DFT results

Crystal  Symmetry  System  Method  Remark  Cell spin magnetic moment [Bohr magnetons]  Maximum local spin moment [Bohr magnetons]
monoclinic In7AlAs5Sb3  Pm, #6  neutral In_As defect (site 3 of 5), periodic cell with 32 atoms  r²SCAN+D3(BJ)-ATM  doubtful  0.233  0.032